DFT results

Formula	Space group	Case	Method	Formation energy per atom [eV/atom]
Ir3RuRh6Ni2Al12	Fmm2, no. 42	-	DFT-r2SCAN	-1.02
PtS2	P-3m1, no. 164	atomically thin sheet, 1 layer	PBE+D3(BJ)	-0.33